Computed values

ωB97M-V//ωB97X-D3(BJ) gives the gas-phase ion-pair formation e⁻ + IrCp(cod) → Ir(cod)⁺ + Cp⁻ + e⁻ (cod: 1,5-cyclooctadiene) (remark: not checked against measurements) a minimum energy thermochemically required for the reaction at 0 K of 9.12 eV.
r2SCAN-D4//ωB97X-D3(BJ) gives the gas-phase dissociative ionization e⁻ + Cu(OH)(dmap) → Cu(OH)⁺ + dmap + 2 e⁻ (dmap: 1-dimethylamino-2-propoxo) (remark: not checked against measurements) a minimum energy thermochemically required for the reaction at 0 K of 12.51 eV.